Computed values

formula  case  theory  remark  energy required for desorption of the etch product [eV]
β-ZrF4(100) with one extra ZrF4 unit  reaction ZrI3* + F* → ZrFI3(g) at the added Zr atom (originally bonded to 6 F), 1.54 nm² slab cell  rev-vdW-DF2//r2SCAN+rVV10  not checked against measurements  1.18
NiCl2(10-14) with an extra NiCl2 formula unit  reaction Ni(C2H5)2* → Ni(C2H5)2(g) at the added Ni atom (originally bonded to 4 Cl), 1.44 nm² slab cell  HSE06-D3(BJ)//r2SCAN+rVV10  not checked against measurements  1.27
MnCl2(10-14)  reaction Mn(SMe2)* + 2 Cl* → Mn vacancy + MnCl2(SMe2)(g) at a top Mn atom (originally bonded to 5 Cl), 1.58 nm² slab cell  HSE06-D3(BJ)//r2SCAN+rVV10  not checked against measurements  3.07
α-AlF3(01-12) at its sixfold-coordinated site  reaction Al(SCH3)* + 2 F* → Al vacancy + AlF2(SCH3)(g) at a top Al atom (originally bonded to 6 F), 1.92 nm² slab cell  RPBE//r2SCAN+rVV10  not checked against measurements  2.90
LaCl3(10-10)  reaction La(CF3COO)3* → La vacancy + La(CF3COO)3(g) at a top La atom (originally bonded to 8 Cl), 1.96 nm² slab cell  HSE06-D3(BJ)//r2SCAN+rVV10  not checked against measurements  5.04
fluorinated monoclinic HfO2(-111), with 18.3 F per nm²  reaction Hf(tfac)3* + F* → Hf vacancy + HfF(tfac)3(g) (tfac = trifluoroacetylacetonate) at a top Hf atom (originally bonded to 6 F; already out on the surface, 6.3 Å from its lattice site), in a rebuilt form of the surface, 1.31 nm² cell  r2SCAN+rVV10  not checked against measurements; a state may be metastable; crowded by its periodic images; the surface has many rebuilt forms, and lower ones may exist; the surface is metastable, as it has a lower form  3.32
CoCl2(10-14) with an extra CoCl2 formula unit  reaction Co(HCOO)* + Cl* → CoCl(HCOO)(g) at the added Co atom (originally bonded to 4 Cl), 1.49 nm² slab cell  HSE06-D3(BJ)//r2SCAN+rVV10  not checked against measurements  1.75
β-ZrF4(100) with one added ZrF4 unit  reaction Zr(CH3COO)4* → Zr(CH3COO)4(g) at the added Zr atom (originally bonded to 6 F), 1.54 nm² cell  HSE06-D3(BJ)//r2SCAN+rVV10  not checked against measurements; a state may be metastable  3.36